Calculations on an S atom (bonded to 2 Si of the surface) of adsorbed atomic S on dimerized Si(100) (2×1) fully covered by OH/H pairs, one per dimer, with the OH groups in line along one side of the row (at a coverage of 0.85/nm²) with r2SCAN ΔSCF on r2SCAN+rVV10 geometries (remark: not checked against measurements; a bond of the surface opens) yield a S 2p3/2 binding energy shift relative to S bonded to 2 H in gas-phase H2S of -3.95 eV, a S 2p3/2 initial-state shift vs. S bound to 2 H in H2S(g) of -0.50 eV and a S 2p3/2 BE shift due to final-state effects, referenced to S with 2 bonded H neighbors in H2S vapor of -3.45 eV.
With rev-vdW-DF2, we obtain for S in place of one Si atom 4.6 Å below the Si-terminated NiSi2(111) surface a S z-coordinate relative to the top atoms of the clean slab (positive towards vacuum) of -4.58 Å, a S displacement from the ideal lattice site of 0.03 Å, a distance between S and the closest Ni atom of 2.38 Å, a distance between S and the closest Si atom of 2.78 Å, a Bader charge on S of -0.52 e and a Δr_max (host atoms) of 0.09 Å.
Calculations on a SrTiO3-based perovskite alloy with 1 Nb on the Ti sublattice and 1 N on the O sublattice per 8 formula units (minimum-energy configuration among those sampled, fully optimized, P1 symmetry, a ≤ b ≤ c in pseudocubic notation) with PBEsol on r2SCAN+rVV10 geometries (remark: not checked against measurements) yield an average BEC of Nb along a of 7.26 e, an average Born effective charge of Nb along the b axis of 7.32 e, a mean cc component of the Born effective charge tensor of Nb of 7.73 e, an average BEC of O along a of -3.24 e, an average Born effective charge of O along the b axis of -3.26 e and a mean cc component of the Born effective charge tensor of O of -2.97 e.
With r2SCAN ΔSCF on r2SCAN+rVV10 geometries, we obtain for a surface Hf atom (bonded to 4 O and 4 F; 2.7 Å below the adsorbate-free surface's top heavy atom; one of 3 alike) beside intact adsorbed aniline on monoclinic HfO2(-111) fluorinated to 18.3 F atoms/nm² (at a coverage of 0.76/nm²) (remark: its lab check passed, but had no case like this; the surface is metastable, as it has a lower form; a bond of the surface opens; less sure for a transition metal in a compound) a Hf 4f7/2 core-level shift with respect to the substrate line of 0.86 eV, an initial-state term of ΔEB(Hf 4f7/2) relative to the substrate line of 0.70 eV and a Hf 4f7/2 core-level shift from the substrate line (final-state part only) of 0.16 eV.
Calculations on an ordered alloy with Al on 1 of 8 Ga sites in GaAs (gallium arsenide) in No. 216 (electrically neutral F-43m cell of Ga7AlAs8, tensile test along [111], fully relaxed apart from the imposed strain) with DFT-r2SCAN yield a volume strain εV in tension at ε = 1% of 0.6 %, a volume strain εV in tension at ε = 2.5% of 1.7 %, a volume strain εV in tension at ε = 5% of 3.4 %, a volume strain εV in tension at ε = 7.5% of 5.3 %, a volume strain εV in tension at ε = 10% of 7.3 % and a volume strain εV in tension at ε = 12.5% of 9.5 %.
Calculations on an In atom (bonded to 5 O; to 6 O without the defect; 2.92 Å from the defect) at interstitial H (charge -1; as H on metal; nearest metals Zn at 1.6 Å, Zn at 1.7 Å, In at 2.9 Å, In at 3.1 Å and Zn at 3.3 Å) in a-InGaZnO (In:Ga:Zn = 2:1:3) with DFT-r2SCAN (remark: such values missed their lab check, which had only other elements; a learned potential made the glass; usually not the lowest form at this charge; the sign means little, as η is near 1) yield a ¹¹⁵In quadrupolar coupling constant C_Q of -152 MHz and an asymmetry parameter η of the electric field gradient tensor of 0.98.
Calculations on the reaction Zr* + F* + SiCl4(g) → ZrCl* + SiFCl3(g) at the added Zr atom (originally bonded to 6 F) on β-ZrF4(100) slab with one ZrF4 unit added (surface unit cell of 1.54 nm²) with r2SCAN+rVV10 (remark: not checked against measurements) yield a ligand-uptake reaction energy of -0.27 eV.
With RPBE on r2SCAN+rVV10 geometries, we obtain for a polar Pca2_1 Hf0.5Zr0.5O2(001) slab between the (110) faces of two tungsten electrodes shorted together (8-cation-layer monodomain film, cation-ordered, sharp interfaces, bcc W electrodes strained to the film lattice, 1/2 excess N per terminal cation at the top interface, P referenced to cubic fluorite and directed away from the top electrode) (remark: not checked against measurements) an electron barrier shift ΔΦe at the upper interface (nonstoichiometric minus stoichiometric) of 0.16 eV.
With ωB97M-V/C-PCM//B3LYP-D4, we obtain for the aqueous oxidation of the Ge-H bond of Ge(GeH3)2(SiH3)-H (a cluster model of SiGe) by H2O2 (3 further explicit waters, etchant at 1 mol/L, one-step oxidation) (remark: this method missed its lab check; probably too high, as this functional overestimates saddles with a long O-O bond) a transition-state free energy at 25 °C referenced to infinitely separated reactants (Ge–O and H–O bonds formed, Ge–H and O–O bonds broken, 4 H transferred) of 168.4 kJ/mol.
Calculations on the point defect Zn_{Ce} in ceria (cerium dioxide) in No. 225 (at the chemical-potential limit giving the lowest formation energy, Δμ(Zn) = -2.18 eV, Δμ(Ce) = -8.97 eV (elemental references)) with r2SCAN with HSE06 band edges (remark: not checked against measurements) yield an E_f(q = +4, EF = E_VBM) of -0.10 eV, an E_f(q = +3, EF = E_VBM) of 0.67 eV, an E_f(q = +2, EF = E_VBM) of 1.64 eV, an E_f(q = +1, EF = E_VBM) of 2.62 eV, an E_f(q = 0, EF = E_VBM) of 3.84 eV and an E_f(q = -1, EF = E_VBM) of 5.94 eV.
With detailed balance with unit sticking on optB88-vdW//rev-vdW-DF2, we obtain for Co(CH2CHCH2)(CO)3 on Co/Si-terminated CoSi2(110) (remark: the same calculation in rev-vdW-DF2 missed its lab check on binding energies) a common logarithm of the desorption rate coefficient k_des in s⁻¹ at 200 °C of 10.6, a common logarithm of the desorption rate coefficient k_des in s⁻¹ at 300 °C of 11.6 and a common logarithm of the desorption rate coefficient k_des in s⁻¹ at 400 °C of 12.4.
With DFT-r2SCAN, we obtain for the (Ti_{Si}–C_{Si}) defect complex in β-silicon nitride (charge +1, C1 symmetry, local vibrational mode: the 2nd highest of 2) a harmonic vibrational frequency shift on substituting ¹³C for the defect's ¹²C of -30.2 cm^-1.
With HSE06 on r2SCAN geometries, we obtain for an H atom (of a hydroxyl; nearest O at 0.977 and 1.86 Å; its O has Zn at 1.89 Å (which has 4 O), Zn at 1.93 Å (4 O)) at interstitial H (charge +1; as a hydroxyl; nearest metals Zn at 2.4 Å, Zn at 2.5 Å, Zn at 2.6 Å, In at 2.8 Å and In at 3.6 Å) in amorphous In-Ga-Zn oxide (In:Ga:Zn = 4:2:3) (remark: such values missed their lab check, which had only other elements; a learned potential made the glass; includes a lasting rearrangement of the glass) a quadrupolar coupling C_Q(²H) of 0.254 MHz and an asymmetry parameter η of the electric field gradient tensor of 0.08.
Calculations on lone cobalt atom on a free-standing one-layer h-BN membrane with a 21.8° pentagon/heptagon tilt grain boundary of the B-B bonded type (adatom arriving from the upper side, at its relaxed position, 96-atom periodic layer) with r2SCAN+rVV10 (remark: the cell has a second, opposite boundary) yield an E_HOMO vs. vacuum level on the side with the atom of -4.02 eV and a LUMO level, with the atom-side vacuum level as zero of -2.64 eV.
Calculations on TS(MoOCl4 + H → MoOCl3 + HCl, gas-phase abstraction) (via the spin-doublet route) with ωB97X-D3(BJ) yield a length of the Mo-Cl bond being cleaved of 2.27 Å, a Mo-Cl Mayer bond order (breaking bond) of 1.07, a r(H–Cl) for the bond being formed of 2.54 Å and a Mayer bond order between the bond-forming H and Cl atoms of 0.03.
With DFT-r2SCAN, we obtain for an O atom (bonded to 3 In and 1 Ga; 3.19 Å from the defect) at interstitial H (charge -1; as H on metal; nearest metals In at 1.7 Å, In at 2.1 Å, In at 3.1 Å, Ga at 3.2 Å and Ga at 3.4 Å) in amorphous In-Ga-Zn oxide (In:Ga:Zn = 4:1:1) (remark: such values missed their lab check; a learned potential made the glass; usually not the lowest form at this charge; the sign means little, as η is near 1) a NQCC C_Q for ¹⁷O of -3.40 MHz and an asymmetry parameter η of the electric field gradient tensor of 0.92.
Calculations on the reaction HBr + Ga(OH)2(OGa(OH)2(H2O))(H2O) → GaBr(OH)2(H2O) + Ga(OH)3(H2O) in water (purely implicit solvation in pure water, undissociated molecules at 1 M) with ωB97M-V/SMD//B3LYP-D4 (remark: checked against only a few measurements) yield a G(products) − G(reactants) at 25 °C of -35.3 kJ/mol and an electronic energy difference ΔEel (products minus reactants) of -31.0 kJ/mol.
Calculations on a P atom (bonded to O and 3 Cl) of gaseous phosphoryl chloride (POCl3) (isolated molecule) with r2SCAN on r2SCAN+rVV10 geometries yield a Bader atomic charge q(P) in the electronic ground state of 3.07 e and a QTAIM charge of P in the presence of the core hole, including the hole's charge of 1.99 e.
Calculations on a Zn atom (bonded to 4 O at 1.87 to 2.12 Å) in a-InGaZnO (In:Ga:Zn = 1:1:2) (undefected host, quenched structure no. 6) with DFT-r2SCAN (remark: such values missed their lab check; a learned potential made the glass) yield a ⁶⁷Zn quadrupolar coupling constant C_Q of 25.9 MHz and an asymmetry parameter η of the electric field gradient tensor of 0.69.
Calculations on the point defect Zn_{i} in beta-molybdenum disilicide in No. 180 with DFT-r2SCAN (remark: may be far off, from a poor partition) yield a Bader charge on Zn for defect charge state q = +2 of -1.34 e and a Bader charge on Zn for defect charge state q = 0 of -1.25 e.
With one-shot HSE06 on r2SCAN+rVV10 orbitals and geometries, we obtain for an antipolar o-ZrO2 (100) film (Pbca, freestanding, 6 cation layers thick) (Miller indices referred to a 10.1 × 5.3 × 5.1 Å cell, 2 NH3 adsorbed per 27 Å² surface cell on each side) (remark: not checked against measurements; sensitive to the arrangement of H) a Δ(E_vac − E_VBM) relative to the bare film (bulk VBM, mean of the two faces) of -3.11 eV.
With r2SCAN+rVV10, we obtain for polar orthorhombic (Pca21) ZrO2 with La on 6.25% of the cation sites and compensating vacancies on 1.56% of the O sites ((111) film at +2% biaxial strain, one quasi-random Zr30La2O63 cell) an average Z*_Born(La) of 4.29 e, an average Z*_Born(Zr) of 5.35 e and an average Z*_Born(O) of -2.68 e.
Calculations on tantalum boride (Ta3B4) in No. 71 (crystal structure from r²SCAN, cell edges a, b, c in order of increasing length) with LAK + Boltzmann transport with a constant mean free path (remark: not checked against measurements) yield a three-axis average of the transverse orbital MR at a field-mean free path product of 100 T nm of 1.8 %, a three-axis average of the transverse orbital MR at a field-mean free path product of 1000 T nm of 40 %, a longitudinal orbital MR (three-axis average, field × mean free path = 100 T nm) of 0.89 % and a longitudinal orbital MR (three-axis average, field × mean free path = 1000 T nm) of 17 %.
Calculations on the reaction [S]* + Hf(NMe2)4 → NMe2* + [S]Hf(NMe2)3* (Hf(NMe2)4 = tetrakis(dimethylamido)hafnium) at a full inhibitor layer of benzenethiol (bound by PhSH → C6H5* + S* + ½ H2; 1.9 per nm²) on pristine Ru(0001) (1.57 nm² surface unit cell) with r2SCAN+rVV10 (remark: not checked against measurements) yield an adsorbed-product state energy with respect to the isolated reactants of 0.69 eV and a ΔEr for non-interacting reactants going to non-interacting products of 4.10 eV.